Simulation summary

According to DFT (r2SCAN), Fe$_{3}$Ta$_{2}$S$_{8}$ in Pbam has a 3d-projected local density of states at the Fermi level per eV per iron atom of 0.43, a 5d-projected local density of states at the Fermi level per eV per tantalum atom of 0.059 and a 3p-projected local density of states at the Fermi level per eV per sulfur atom of 0.055. According to DFT (r2SCAN), Ba$_{2}$Zn$_{3}$Al$_{4}$Ge in P$\bar{4}$m2 has a 5d-projected local density of states at the Fermi level per eV per barium atom of 0.42, a 3d-projected local density of states at the Fermi level per eV per zinc atom of 0.010, a 3p-projected local density of states at the Fermi level per eV per aluminum atom of 0.37, a 4s-projected local density of states at the Fermi level per eV per germanium atom of 0.037 and a 4p-projected local density of states at the Fermi level per eV per germanium atom of 0.16. At the DFT (r2SCAN) level, SrSeF in Immm shows a 4d-projected local density of states at the Fermi level per eV per strontium atom of 0.018, a 4p-projected local density of states at the Fermi level per eV per selenium atom of 0.17 and a 2p-projected local density of states at the Fermi level per eV per fluorine atom of 0.001. According to DFT (r2SCAN), HfPd$_{4}$Pt$_{4}$ in I4/mmm has a 5d-projected local density of states at the Fermi level per eV per hafnium atom of 0.19, a 4d-projected local density of states at the Fermi level per eV per palladium atom of 1.09 and a 5d-projected local density of states at the Fermi level per eV per platinum atom of 1.17. According to DFT (r2SCAN), CoNi in C2/m has a 3d-projected local density of states at the Fermi level per eV per cobalt atom of 0.85 and a 3d-projected local density of states at the Fermi level per eV per nickel atom of 0.57. According to DFT (r2SCAN), Pd$_{8}$Pt$_{2}$Sn in C2/m has a 4d-projected local density of states at the Fermi level per eV per palladium atom of 1.03, a 5d-projected local density of states at the Fermi level per eV per platinum atom of 1.59, a 5s-projected local density of states at the Fermi level per eV per tin atom of 0.084 and a 5p-projected local density of states at the Fermi level per eV per tin atom of 0.20. According to DFT (r2SCAN), ErTl in Pm$\bar{3}$m has a 5d-projected local density of states at the Fermi level per eV per erbium atom of 1.03, a 6s-projected local density of states at the Fermi level per eV per thallium atom of 0.058 and a 6p-projected local density of states at the Fermi level per eV per thallium atom of 0.27. At the DFT (r2SCAN) level, Mg$_{4}$Co$_{7}$Sb$_{6}$ in Im$\bar{3}$m shows a 3d-projected local density of states at the Fermi level per eV per cobalt atom of 0.41, a 5s-projected local density of states at the Fermi level per eV per antimony atom of 0.012 and a 5p-projected local density of states at the Fermi level per eV per antimony atom of 0.12. According to DFT (r2SCAN), Ca$_{2}$PtGe in Amm2 has a 3d-projected local density of states at the Fermi level per eV per calcium atom of 0.36, a 5d-projected local density of states at the Fermi level per eV per platinum atom of 0.31, a 4s-projected local density of states at the Fermi level per eV per germanium atom of 0.008 and a 4p-projected local density of states at the Fermi level per eV per germanium atom of 0.74. According to DFT (r2SCAN), MnRh$_{5}$Zn$_{2}$ in I4/mmm has a 3d-projected local density of states at the Fermi level per eV per manganese atom of 0.66, a 4d-projected local density of states at the Fermi level per eV per rhodium atom of 1.01 and a 3d-projected local density of states at the Fermi level per eV per zinc atom of 0.022. At the DFT (r2SCAN) level, Mg$_{2}$ZrRh$_{2}$ in Cmmm shows a 4d-projected local density of states at the Fermi level per eV per zirconium atom of 0.38 and a 4d-projected local density of states at the Fermi level per eV per rhodium atom of 0.42. According to r2SCAN+rVV10, SrPt$_{2}$SnBi in P2$_{1}$/m has a 4d-projected local density of states at the Fermi level per eV per strontium atom of 0.31, a 5d-projected local density of states at the Fermi level per eV per platinum atom of 0.30, a 5s-projected local density of states at the Fermi level per eV per tin atom of 0.056, a 5p-projected local density of states at the Fermi level per eV per tin atom of 0.52, a 6s-projected local density of states at the Fermi level per eV per bismuth atom of 0.061 and a 6p-projected local density of states at the Fermi level per eV per bismuth atom of 0.46. At the DFT (r2SCAN) level, Li$_{2}$AgIn$_{8}$ in P4/mmm shows a 4d-projected local density of states at the Fermi level per eV per silver atom of 0.071, a 5s-projected local density of states at the Fermi level per eV per indium atom of 0.13 and a 5p-projected local density of states at the Fermi level per eV per indium atom of 0.36. At the r2SCAN+rVV10 level, Ba$_{2}$SnSbSe$_{5}$ in Cmc2$_{1}$ shows a 5d-projected local density of states at the Fermi level per eV per barium atom of 0.056, a 5s-projected local density of states at the Fermi level per eV per tin atom of 0.15, a 5p-projected local density of states at the Fermi level per eV per tin atom of 0.079, a 5s-projected local density of states at the Fermi level per eV per antimony atom of 0.006, a 5p-projected local density of states at the Fermi level per eV per antimony atom of 0.53 and a 4p-projected local density of states at the Fermi level per eV per selenium atom of 0.11. According to r2SCAN+rVV10, Sn$_{4}$Sb$_{3}$ in R$\bar{3}$m has a 5s-projected local density of states at the Fermi level per eV per tin atom of 0.086, a 5p-projected local density of states at the Fermi level per eV per tin atom of 0.19, a 5s-projected local density of states at the Fermi level per eV per antimony atom of 0.022 and a 5p-projected local density of states at the Fermi level per eV per antimony atom of 0.30. According to DFT (r2SCAN), Ti$_{4}$ZnAl$_{5}$ in P4/m has a 3d-projected local density of states at the Fermi level per eV per titanium atom of 1.01, a 3d-projected local density of states at the Fermi level per eV per zinc atom of 0.013 and a 3p-projected local density of states at the Fermi level per eV per aluminum atom of 0.15. According to r2SCAN+rVV10, Ge$_{2}$IrTe$_{2}$Se$_{2}$ in C2/m has a 4s-projected local density of states at the Fermi level per eV per germanium atom of 0.044, a 4p-projected local density of states at the Fermi level per eV per germanium atom of 0.089, a 5d-projected local density of states at the Fermi level per eV per iridium atom of 0.32, a 5s-projected local density of states at the Fermi level per eV per tellurium atom of 0.012, a 5p-projected local density of states at the Fermi level per eV per tellurium atom of 0.39 and a 4p-projected local density of states at the Fermi level per eV per selenium atom of 0.45. At the DFT (r2SCAN) level, Ti$_{2}$InN in P6$_{3}$/mmc shows a 3d-projected local density of states at the Fermi level per eV per titanium atom of 0.97, a 5s-projected local density of states at the Fermi level per eV per indium atom of 0.011, a 5p-projected local density of states at the Fermi level per eV per indium atom of 0.14 and a 2p-projected local density of states at the Fermi level per eV per nitrogen atom of 0.037. At the r2SCAN+rVV10 level, BaZn$_{3}$Sb$_{3}$ in R$\bar{3}$ shows a 5d-projected local density of states at the Fermi level per eV per barium atom of 0.13, a 3d-projected local density of states at the Fermi level per eV per zinc atom of 0.019, a 5s-projected local density of states at the Fermi level per eV per antimony atom of 0.008 and a 5p-projected local density of states at the Fermi level per eV per antimony atom of 0.65. At the DFT (r2SCAN) level, Pd$_{5}$Au$_{2}$In in I4/mmm shows a 4d-projected local density of states at the Fermi level per eV per palladium atom of 0.62, a 5d-projected local density of states at the Fermi level per eV per gold atom of 0.14, a 5s-projected local density of states at the Fermi level per eV per indium atom of 0.11 and a 5p-projected local density of states at the Fermi level per eV per indium atom of 0.12. According to DFT (r2SCAN), Zr7Co2Se2 in Imm2 has a 4d-projected local density of states at the Fermi level per eV per zirconium atom of 1.02, a 3d-projected local density of states at the Fermi level per eV per cobalt atom of 0.83 and a 4p-projected local density of states at the Fermi level per eV per selenium atom of 0.073. According to DFT (r2SCAN), Ba2Rh3 in Fdd2 has a 5d-projected local density of states at the Fermi level per eV per barium atom of 0.22 and a 4d-projected local density of states at the Fermi level per eV per rhodium atom of 1.23. According to DFT (r2SCAN), SrMg$_{2}$In in P4/nmm has a 4d-projected local density of states at the Fermi level per eV per strontium atom of 0.50, a 5s-projected local density of states at the Fermi level per eV per indium atom of 0.027 and a 5p-projected local density of states at the Fermi level per eV per indium atom of 0.85. At the DFT (r2SCAN) level, NiRuSn4 in I4/mcm shows a 3d-projected local density of states at the Fermi level per eV per nickel atom of 0.62, a 4d-projected local density of states at the Fermi level per eV per ruthenium atom of 0.62, a 5s-projected local density of states at the Fermi level per eV per tin atom of 0.048 and a 5p-projected local density of states at the Fermi level per eV per tin atom of 0.23. At the r2SCAN+rVV10 level, SrCaSn$_{2}$As$_{2}$ in P4mm shows a 4d-projected local density of states at the Fermi level per eV per strontium atom of 0.11, a 3d-projected local density of states at the Fermi level per eV per calcium atom of 0.088, a 5s-projected local density of states at the Fermi level per eV per tin atom of 0.044, a 5p-projected local density of states at the Fermi level per eV per tin atom of 0.33, a 4s-projected local density of states at the Fermi level per eV per arsenic atom of 0.002 and a 4p-projected local density of states at the Fermi level per eV per arsenic atom of 0.29. At the DFT (r2SCAN) level, PrZnGa in P6$_{3}$/mmc shows a 5d-projected local density of states at the Fermi level per eV per praseodymium atom of 0.80, a 3d-projected local density of states at the Fermi level per eV per zinc atom of 0.013, a 4s-projected local density of states at the Fermi level per eV per gallium atom of 0.004 and a 4p-projected local density of states at the Fermi level per eV per gallium atom of 0.25. At the DFT (r2SCAN) level, Tb2ReC2 in Pnma shows a 5d-projected local density of states at the Fermi level per eV per terbium atom of 0.43, a 5d-projected local density of states at the Fermi level per eV per rhenium atom of 0.48 and a 2p-projected local density of states at the Fermi level per eV per carbon atom of 0.13. At the DFT (r2SCAN) level, CuBe$_{2}$ in Fd$\bar{3}$m shows a 3d-projected local density of states at the Fermi level per eV per copper atom of 0.10. At the DFT (r2SCAN) level, Y$_{2}$PtSi$_{3}$ in Fmmm shows a 4d-projected local density of states at the Fermi level per eV per yttrium atom of 0.81, a 5d-projected local density of states at the Fermi level per eV per platinum atom of 0.20 and a 3p-projected local density of states at the Fermi level per eV per silicon atom of 0.14. At the r2SCAN+rVV10 level, K$_{2}$PaUSe$_{4}$ in P2/m shows a 6d-projected local density of states at the Fermi level per eV per protactinium atom of 0.29, a 5f-projected local density of states at the Fermi level per eV per protactinium atom of 1.45, a 6d-projected local density of states at the Fermi level per eV per uranium atom of 0.54, a 5f-projected local density of states at the Fermi level per eV per uranium atom of 0.24 and a 4p-projected local density of states at the Fermi level per eV per selenium atom of 0.040. According to DFT (r2SCAN), La$_{4}$ScGa$_{5}$ in P4/mmm has a 5d-projected local density of states at the Fermi level per eV per lanthanum atom of 0.53, a 4f-projected local density of states at the Fermi level per eV per lanthanum atom of 0.075, a 3d-projected local density of states at the Fermi level per eV per scandium atom of 0.50, a 4s-projected local density of states at the Fermi level per eV per gallium atom of 0.039 and a 4p-projected local density of states at the Fermi level per eV per gallium atom of 0.25. According to DFT (r2SCAN), MgNi$_{3}$N in Pm$\bar{3}$m has a 3d-projected local density of states at the Fermi level per eV per nickel atom of 0.72 and a 2p-projected local density of states at the Fermi level per eV per nitrogen atom of 0.46.